Within DFT-HSE06, the complex formed by a Mn-on-Ga substitution and a Sn-on-Ga substitution in hexagonal GaN (charge 0, spin 5/2, about C1 symmetry, nucleus: Ga with 4 N at 1.90 to 1.98 Å, 3.23 Å from the atom with the most spin, the higher in isotropic coupling's size of 2 such) (remark: the isotropic part lacks core polarization) is found to have a ⁶⁹Ga principal hyperfine coupling constant (smallest in magnitude) of 9.04 MHz, a gallium-69 hyperfine parameter along the principal axis of second-strongest coupling of 9.80 MHz and a principal value of A(⁶⁹Ga) with the greatest magnitude of 11.2 MHz.